Simulation summary

r2SCAN run on Lu3ScBi4 in Pm-3m, cubic finished: volume = 29.2 A^3/atom
PBE run on Ta3Cr2NiSi3 in Amm2, orthorhombic finished: crystallographic density Dx = 10.48 g/cm³, energy relative to competing phases = 25 meV/atom, E_coh = 6.21 eV atom⁻¹, DOS at EF = 0.58 per eV per atom
r²SCAN+rVV10 run on NaCu2S2 in R-3m, rhombohedral finished: magnetic moment = 0.00 Bohr magnetons per atom
PBEsol run on KBaAu2 in Fm-3m, wavelength: 633, thickness: 10 finished: reflectance difference between polarizations at 633 nm = 0 points